DFT results

* monoclinic potassium dodecafluoro-closo-dodecaborate [C2/c]: r2SCAN meta-GGA theoretical least direct gap 3.06 eV
* monoclinic Y4CoAt5 [C2/m]: HSE06 hybrid DFT theoretical least direct gap 0.34 eV
* C6H6CuIN2O [P21/c]: HSE06 hybrid DFT theoretical least direct gap 2.40 eV, theoretical band gap with spin-orbit coupling 2.33 eV, theoretical least direct gap with spin-orbit coupling 2.33 eV
* monoclinic Li2USeS2 [C2/m]: HSE06 hybrid DFT theoretical least direct gap 2.22 eV